Computed values

HfZrAg4 [Immm]; DFT-r2SCAN; density: 10.52 g/cm³; mean distance to the nearest neighbour: 2.772 Å; lattice constant a: 4.741 Å; lattice constant b: 5.689 Å; lattice constant c: 8.205 Å; mean distance from the Ag site to its 3 nearest neighbours: 2.736 Å
Te3Se4 [C2/m], under an applied pressure of 6 GPa; r²SCAN+D3(BJ); density: 7.090 g/cm³; mean distance to the nearest neighbour: 2.752 Å; shortest distance from Se to its first shell of neighbours: 2.710 Å; longest distance from Se to its first shell of neighbours: 3.016 Å; change in volume: -21.96 %
HfTi5C2 [Pm]; DFT-PBEsol; density: 6.180 g/cm³; mean distance to the nearest neighbour: 2.101 Å; lattice constant a: 3.105 Å; lattice constant b: 4.156 Å; lattice constant c: 9.200 Å; β of the conventional cell: 90.45 °
CsAcS2 [P63/mmc]; DFT-HSE06; density: 5.037 g/cm³; mean distance to the nearest neighbour: 3.155 Å; lattice constant a: 4.464 Å; lattice constant c: 16.20 Å; mean distance from the S site to its 3 nearest neighbours: 3.012 Å
YIr3Si2 [P6/mmm]; DFT-r2SCAN; density: 12.39 g/cm³; mean distance to the nearest neighbour: 2.554 Å; lattice constant a: 5.526 Å; lattice constant c: 3.657 Å; mean distance from the Ir site to its 4 nearest neighbours: 2.427 Å
Ga3Cd2 [R-3m]; DFT-PBEsol; density: 7.253 g/cm³; mean distance to the nearest neighbour: 2.860 Å; lattice constant a: 4.625 Å; lattice constant c: 16.09 Å; mean distance from the Cd site to its 6 nearest neighbours: 2.912 Å
Ni6Ga2In [C2/m]; DFT-r2SCAN; density: 9.165 g/cm³; mean distance to the nearest neighbour: 2.445 Å; lattice constant a: 4.373 Å; lattice constant b: 12.96 Å; lattice constant c: 4.398 Å; β of the conventional cell: 118.2 °
VMo3B4 [Cmc21], Cmc21 ordered phase, 50% dissimilar pairs; DFT-r2SCAN; density: 7.912 g/cm³; mean distance to the nearest neighbour: 2.053 Å; lattice constant a: 6.112 Å; lattice constant b: 8.964 Å; lattice constant c: 5.854 Å
CoNiAl [I4mm]; DFT-PBEsol; density: 7.181 g/cm³; mean distance to the nearest neighbour: 2.433 Å; mean distance from the Ni site to its 14 nearest neighbours: 2.602 Å
TbInS2 [R-3m]; DFT-PBEsol; density: 5.725 g/cm³; mean distance to the nearest neighbour: 2.827 Å; lattice constant a: 3.925 Å; lattice constant c: 22.04 Å; mean distance from the In site to its 6 nearest neighbours: 3.129 Å
C2H3AgClN [P21/m]; r²SCAN+D3(BJ); density: 2.935 g/cm³; mean distance to the nearest neighbour: 1.386 Å; lattice constant a: 3.751 Å; lattice constant b: 6.184 Å; lattice constant c: 9.057 Å; β of the conventional cell: 96.73 °
InYO2 [Cccm]; DFT-r2SCAN; density: 6.611 g/cm³; mean distance to the nearest neighbour: 2.497 Å; lattice constant a: 2.968 Å; lattice constant b: 13.46 Å; lattice constant c: 5.930 Å; mean distance from the O site to its 7 nearest neighbours: 2.508 Å
Ni5Bi3In4 [P3m1]; DFT-r2SCAN; density: 9.327 g/cm³; mean distance to the nearest neighbour: 2.638 Å; lattice constant a: 4.206 Å; lattice constant c: 16.04 Å; mean distance from the Bi site to its 14 nearest neighbours: 3.542 Å
Sr3RuSe6 [R-3c]; DFT-r2SCAN; density: 5.449 g/cm³; mean distance to the nearest neighbour: 2.681 Å; lattice constant a: 12.17 Å; lattice constant c: 11.94 Å; mean distance from the Se site to its first shell of neighbours: 2.524 Å
TiNbV2Pd12 [I4/mmm]; DFT-PBEsol; density: 10.90 g/cm³; mean distance to the nearest neighbour: 2.729 Å; lattice constant a: 5.473 Å; lattice constant c: 15.47 Å; mean distance from the Nb site to its 12 nearest neighbours: 2.737 Å
SnSb [R3m]; r²SCAN+rVV10; density: 5.774 g/cm³; mean distance to the nearest neighbour: 2.839 Å; lattice constant a: 4.352 Å; lattice constant c: 25.30 Å; mean distance from the Sn site to its 4 nearest neighbours: 2.840 Å [measured: SnSb (phase not stated): density 6.94 g/cm³]
Cu2O [P42/mnm]; DFT-r2SCAN; density: 6.999 g/cm³; mean distance to the nearest neighbour: 1.925 Å; lattice constant a: 4.932 Å; lattice constant c: 2.791 Å; mean distance from the Cu site to its 3 nearest neighbours: 2.038 Å [measured: Cu2O (cuprite, Pn-3m): density 6.14 g/cm³ (from specific gravity)]
Al7P2BiSb4 [R3m]; DFT-r2SCAN; density: 4.142 g/cm³; mean distance to the nearest neighbour: 2.549 Å; lattice constant a: 4.243 Å; lattice constant c: 73.03 Å; mean distance from the Bi site to its 4 nearest neighbours: 2.681 Å
In3AlGa2P3Sb3 [P31c]; DFT-HSE06; density: 4.928 g/cm³; mean distance to the nearest neighbour: 2.494 Å; lattice constant a: 7.352 Å; lattice constant c: 13.95 Å
Zr6CuZn [Pm-3]; DFT-r2SCAN; density: 6.898 g/cm³; mean distance to the nearest neighbour: 2.796 Å; lattice constant a: 5.460 Å; mean distance from the Cu site to its 12 nearest neighbours: 3.048 Å
Ca2YTe3 [P-3m1]; DFT-r2SCAN; density: 4.913 g/cm³; mean distance to the nearest neighbour: 3.134 Å; lattice constant a: 4.429 Å; lattice constant c: 10.98 Å; mean distance from the Te site to its 6 nearest neighbours: 3.145 Å
MgCoPd2B [P4/mmm]; DFT-r2SCAN; density: 7.777 g/cm³; mean distance to the nearest neighbour: 2.154 Å; lattice constant a: 4.148 Å; lattice constant c: 3.808 Å; mean distance from the Pd site to its 2 nearest neighbours: 2.074 Å
Ga3In2P2Sb3 [I-4m2]; DFT-r2SCAN; density: 5.221 g/cm³; mean distance to the nearest neighbour: 2.557 Å; lattice constant a: 4.263 Å; lattice constant c: 30.31 Å; mean distance from the In site to its 4 nearest neighbours: 2.681 Å
TiTaFeRh [F-43m]; DFT-r2SCAN; density: 10.89 g/cm³; mean distance to the nearest neighbour: 2.677 Å; lattice constant a: 6.182 Å; mean distance from the Rh site to its 8 nearest neighbours: 2.677 Å